Task: estimate the r2SCAN result for ZrWSi [Ima2].
Answer: electronic density of states near the Fermi level (within about 0.2 eV) 0.511 states/eV per atom, Drude plasma energy ħω_p averaged over directions 2.643 eV and (ρλ)_avg over directions 25.91 10⁻¹⁶ Ω m²

Q: What does PBEsol give for ordered W0.5Mo0.5Si [Imm2, #44]?
A: The K_0 is 223 GPa.